{"formula": "PdZn", "case": "(101)-cut slab, about 9 Å thick, with Hg for the outermost Zn", "xc": "DFT (PBEsol)", "DOS near E_F (about ±0.2 eV) [states/eV per atom]": 0.289}
{"formula": "Au2AgSn", "sg": "P-6m2", "case": "(11-20) surface, 6.2 Å film", "xc": "PBE+D3(BJ)", "DOS near E_F (about ±0.2 eV) [states/eV per atom]": 0.349}
{"formula": "RuCo (001)", "sg": "P2/m, no. 10", "case": "6.4 Å film", "xc": "DFT (PBE)", "remark": "doubtful", "DOS near E_F (about ±0.2 eV) [states/eV per atom]": 1.563}
{"formula": "Te (001)", "sg": "Pm-3m, no. 221", "case": "6.4 Å film", "xc": "DFT-LDA", "DOS near E_F (about ±0.2 eV) [states/eV per atom]": 0.776}
{"formula": "WMo2 (010)", "sg": "Fmmm, no. 69", "case": "11.1 Å film", "xc": "DFT-LDA", "DOS near E_F (about ±0.2 eV) [states/eV per atom]": 0.799}
{"formula": "WMoGeSi3 (110)", "sg": "P4mm, no. 99", "case": "4.6 Å film", "xc": "DFT (PBEsol)", "DOS near E_F (about ±0.2 eV) [states/eV per atom]": 0.764}
{"formula": "ZrTa2Ga9 (100)", "sg": "C2/m, no. 12", "case": "13.8 Å film", "xc": "DFT-LDA", "DOS near E_F (about ±0.2 eV) [states/eV per atom]": 0.400}
{"formula": "Tl3Pb", "sg": "P6_3/mmc, no. 194", "xc": "rev-vdW-DF2", "DOS near E_F (about ±0.2 eV) [states/eV per atom]": 0.479}
{"formula": "TiNiSi2", "sg": "Pmn21", "case": "(100) surface, 3.8 Å film", "xc": "r2SCAN meta-GGA", "DOS near E_F (about ±0.2 eV) [states/eV per atom]": 0.522}
{"formula": "ZrTa2C3 (10-10)", "sg": "P-3m1, no. 164", "case": "5.5 Å film", "xc": "DFT (PBEsol)", "DOS near E_F (about ±0.2 eV) [states/eV per atom]": 0.543}
{"formula": "LiMg2Pt", "sg": "Fm-3m", "case": "(110) surface, 11.3 Å film", "xc": "WC", "DOS near E_F (about ±0.2 eV) [states/eV per atom]": 0.398}
{"formula": "Pt2GeSi", "sg": "P21/m", "xc": "r2SCAN meta-GGA", "DOS near E_F (about ±0.2 eV) [states/eV per atom]": 0.227}
{"formula": "ZrTi3VN5 (110)", "sg": "I4mm, no. 107", "case": "4.3 Å film", "xc": "r2SCAN meta-GGA", "DOS near E_F (about ±0.2 eV) [states/eV per atom]": 0.489, "degree of spin polarisation around E_F [%]": 4.03, "largest atomic spin magnetic moment [μ_B]": 1.375}
{"formula": "Sb", "case": "(10-11)-cut slab, about 11 Å thick, with As for the outermost Sb", "xc": "RPBE", "remark": "doubtful: a label or description may not fit the structure that was computed", "DOS near E_F (about ±0.2 eV) [states/eV per atom]": 0.306}
{"formula": "B31 NiSi (001)", "case": "8.4 Å film", "xc": "WC", "DOS near E_F (about ±0.2 eV) [states/eV per atom]": 0.471}
{"formula": "HfTiN (010)", "sg": "Cmmm, no. 65", "case": "7.5 Å film", "xc": "DFT (PBEsol)", "DOS near E_F (about ±0.2 eV) [states/eV per atom]": 0.931}
{"formula": "CoPtGeSi (100)", "sg": "Pmn2_1, no. 31", "case": "5.2 Å film", "xc": "PW91", "DOS near E_F (about ±0.2 eV) [states/eV per atom]": 0.574}
{"formula": "CrP (11-20)", "sg": "P6_3/mmc, no. 194", "case": "4.5 Å film", "xc": "DFT-LDA", "remark": "doubtful", "DOS near E_F (about ±0.2 eV) [states/eV per atom]": 1.179}
{"formula": "Fe2CoNiB2", "sg": "Fmm2, no. 42", "xc": "DFT (PBE)", "DOS near E_F (about ±0.2 eV) [states/eV per atom]": 0.900, "degree of spin polarisation around E_F [%]": -35.69, "largest atomic spin magnetic moment [μ_B]": 1.844}
{"formula": "Ca2N", "case": "(11-20) film, about 9 Å thick, with Ba for the outermost Ca", "xc": "DFT (PBE)", "DOS near E_F (about ±0.2 eV) [states/eV per atom]": 0.362}
{"formula": "C49 TiSi2", "sg": "Cmcm", "case": "(100) surface, 7.0 Å film", "xc": "DFT-LDA", "DOS near E_F (about ±0.2 eV) [states/eV per atom]": 0.577}
{"formula": "Heusler MnRh2Ge", "xc": "r2SCAN meta-GGA", "DOS near E_F (about ±0.2 eV) [states/eV per atom]": 0.291, "mean carrier speed at the Fermi energy [10⁵ m/s]": 5.674, "degree of spin polarisation around E_F [%]": 68.57, "largest atomic spin magnetic moment [μ_B]": 3.875}
{"formula": "InPb (010)", "sg": "C2/m, no. 12", "case": "13.7 Å film", "xc": "WC", "DOS near E_F (about ±0.2 eV) [states/eV per atom]": 0.527}
{"formula": "PtTe", "sg": "R-3m", "xc": "PW91", "DOS near E_F (about ±0.2 eV) [states/eV per atom]": 0.465, "mean carrier speed at the Fermi energy [10⁵ m/s]": 8.158}